Simulation summary

compound  case  theory  quadrupole coupling eQVzz/h of ⁶⁹Ga [MHz]  net spin on the atom (in its Voronoi cell) [electrons]
monoclinic gallia  Ca_Ga defect, charge 0, spin 1/2, on the Ga site with 6 O at a mean 2.00 Å, about C1 symmetry, nucleus: Ga with 6 O at 1.94 to 2.08 Å, 4.41 Å from the atom with the most spin  r2SCAN on HSE06 geometries  11.5  0.000